Computed values

## Ca2Fe2Ge2N in C2/m
SevenNet-l3i5 (machine-learned potential) results
compression modulus: 79 GPa

## TlCoB2O6 in R-3, Mn substituting for Co, 1 in 4
PBEsol+SOC results
remark: doubtful: the moment doesn't fit the electron count, so bands are partly filled on this k-mesh
total spin magnetic moment of the cell: 10.22 Bohr magnetons
largest local spin magnetic moment μ_spin: 2.757 Bohr magnetons
largest single-atom μ_orb (magnitude): 0.193 Bohr magnetons

## Co2NiPd5 in P2/m
MACE-MPA-0 (machine-learned potential) results
compression modulus: 167 GPa

## MgScAu in P-62m, substitutional platinum impurity at the gold site (next to 3 Mg and 6 Sc), 1 out of 9
DFT (r2SCAN) results
lattice parameter a: 7.364 angstrom
c-axis length: 3.823 angstrom
average distance from the dopant site to its 9 nearest neighbors: 2.829 angstrom
change in average atomic volume: -0.585 %

## BaCuGa2 in Cmcm
DFT (r2SCAN) results
remark: without LO-TO splitting
highest phonon wavenumber at q = 0 (without LO–TO splitting): 209 cm-1

## ZrCo3B2 in R-3m, substitutional hafnium impurity at the zirconium site (site 1 of 2), 1 out of 6
DFT (r2SCAN) results
density of states within about 0.4 eV of the Fermi energy: 0.488 states/eV per atom

## Ba2PbF6 in Immm
DFT (LDA) results
remark: doubtful: it includes the strain energy of another functional's geometry
formation energy per atom: -3.73 eV atom⁻¹

## ZnP2O4H4 in Pmma, neutral missing hydrogen atom (site 1 of 2), 44-atom supercell, referenced to the pure elements
r²SCAN+D3(BJ)-ATM results
formation enthalpy: 1.66 eV

## Hf3Ta4NbC8 in Cm, substitutional oxygen impurity at the carbon site (site 2 of 8), 1 out of 24
r²SCAN+D3(BJ)-ATM results
density of states within about 0.4 eV of the Fermi energy: 0.257 states/eV per atom

## Ga5AlP5Sb in Pmm2, substitutional tin impurity at the phosphorus site (site 2 of 5), 1 out of 20
DD-RSH-CAM results
calculated occupied-unoccupied gap: 0.000 eV

## KLiCu2Cl4 in I222
DFT-PBEsol results
directionally averaged hole effective mass (harmonic mean): 1.105 m₀
modulus of rigidity (Hill average): 6.83 GPa
Hill-averaged Young's modulus: 17.68 GPa
isotropic Poisson ratio (VRH): 0.295
v_L (polycrystal): 2.873 km/s

## ordered Ga0.875Al0.125P0.5As0.5 in R3m
DFT (r2SCAN) results
lattice parameter a: 3.932 angstrom
c-axis length: 77.05 angstrom

## triclinic copper(II) tungstate in P-1, substitutional tantalum impurity at the copper site, 1 out of 4
hybrid DFT (HSE06) results
remark: not the ground state
total spin magnetic moment of the cell: 0.000 Bohr magnetons
largest local spin magnetic moment μ_spin: 0.000 Bohr magnetons

## HgZn2SSe2(010) slab in Cm, film thickness 6.0 Å
HISS results
calculated lowest direct band-gap energy E_dir: 2.812 eV

## ZrIrAs(10-10) slab in P-62m, film thickness 17.0 Å
DFT-PBEsol results
density of states within about 0.2 eV of the Fermi energy: 0.513 states/eV per atom

## ordered Mg0.75Zn0.25Ga in P-1, neutral missing zinc atom, 32-atom supercell, referenced to the pure elements
DFT-PBEsol results
formation enthalpy: 0.41 eV

## TaNb5Mo6(001) slab in Immm, film thickness 6.8 Å
hybrid DFT (HSE06) results
calculated bandgap: 0.00 eV

## Sc2Se in P63/mmc, (10-11) surface, 8.9 Å film
DFT-PBEsol results
density of states within about 0.2 eV of the Fermi energy: 1.187 states/eV per atom

## Y2Zr2O7 in C2/m, (010) surface, 14.1 Å film
hybrid DFT (HSE06) results
calculated bandgap: 5.13 eV

## AlB2-type TiB2 in P6/mmm, Sr substituting for Ti, 1 in 8
r²SCAN+rVV10 results
substitution energy: 7.13 eV

## LaIr3Ni2 in P6/mmm, neutral antisite lanthanum on the nickel sublattice, 36-atom supercell, referenced to the pure elements
hybrid DFT (HSE06) results
remark: doubtful: it includes the strain energy of another functional's geometry
formation enthalpy: 1.71 eV

## Ti8C5 in R-3m, Si substituting for C (site 3 of 3), 1 in 10
r²SCAN+D3(BJ) results
remark: doubtful: the average over energy may be far from the value at the Fermi level itself, and can even change the other way
density of states within about 0.4 eV of the Fermi energy: 0.495 states/eV per atom

## CaAuAl(100) slab in P4/nmm, film thickness 15.0 Å
r²SCAN+SOC results
calculated bandgap: 0.00 eV

## ordered PbS0.2Se0.6Te0.2(010) slab in Cm, film thickness 4.3 Å
hybrid DFT (HSE06) results
calculated bandgap: 2.03 eV

## CaTiN2(100) slab in Pmmn, film thickness 7.2 Å
HISS results
valence band maximum below the vacuum level: 4.40 eV

## 6R-calcium disilicide, substitutional scandium impurity at the calcium site, 1 out of 8
DFT-PBEsol results
substitution energy: 0.20 eV

## Ir2RhGa6 in P-3m1
DFT (r2SCAN) results
lattice parameter a: 4.152 angstrom
c-axis length: 10.14 angstrom

## MnGe4Se5, (100) thin film, thickness: approx. 9 Å
hybrid DFT (HSE06) results
electron affinity χ: 3.15 eV

## ordered CsPbI1.75Cl1.25 in Pm
DFT (r2SCAN) results
D_calc: 4.753 g/cm³
average nearest-neighbour interatomic distance: 3.144 angstrom
lattice parameter a: 10.68 angstrom
unit cell dimension b: 4.665 angstrom
c-axis length: 17.01 angstrom
conventional unit-cell parameter β: 90.25 degrees

## Hf3S4Te2 in P3m1, substitutional zirconium impurity at the hafnium site (site 2 of 3), 1 out of 12
HSE06+D3(BJ) results
substitution energy: 0.02 eV

## Sc2Zr3C4(001) slab in C2/m, film thickness 14.1 Å
DFT-PBEsol results
density of states within about 0.2 eV of the Fermi energy: 0.467 states/eV per atom

## VPt14Ni in P4/mmm, neutral missing platinum atom (site 5 of 5), 32-atom supercell, referenced to the pure elements
DFT (r2SCAN) results
remark: doubtful
formation enthalpy: 1.06 eV